Simulation summary

## Sr2AgFe2N3 (C2/c)
r2SCAN results
mean combined spin moment of each Fe atom and the polarization it induces: 2.96 μB

## RuO₂F (#52)
r2SCAN results
mean combined spin moment of each Ru atom and the polarization it induces: 2.18 μB

## AgInCr4Se8 (F-43m)
r2SCAN results
mean combined spin moment of each Cr atom and the polarization it induces: 3 μB

## CrCoZn2 (P4mm)
r2SCAN results
mean combined spin moment of each Cr atom and the polarization it induces: 2.82 μB
mean combined spin moment of each Co atom and the polarization it induces: 1.19 μB

## FeGa₂GeO₆ (#15)
r2SCAN+U results
mean combined spin moment of each Fe atom and the polarization it induces: 4 μB

## HgNiOsO6 (P312)
r2SCAN+U results
mean combined spin moment of each Ni atom and the polarization it induces: 2 μB

## K₂Mn₂C₁₂O₁₂·2H₂O (#14)
r2SCAN+rVV10 results
mean combined spin moment of each Mn atom and the polarization it induces: 5 μB

## Na₂GaVF₈ (#65)
r2SCAN+U results
mean combined spin moment of each V atom and the polarization it induces: 2 μB

## ZrVCo₄ (#216)
r2SCAN results
mean combined spin moment of each V atom and the polarization it induces: 2 μB
mean combined spin moment of each Co atom and the polarization it induces: 1.29 μB

## BaMnBr₄ (#141)
r2SCAN+U+rVV10 results
mean combined spin moment of each Mn atom and the polarization it induces: 5 μB

## NaMnF₃ (#161)
r2SCAN+U results
mean combined spin moment of each Mn atom and the polarization it induces: 5 μB

## ZnMnIn4Se8 (P-4)
r2SCAN+rVV10 results
mean combined spin moment of each Mn atom and the polarization it induces: 5 μB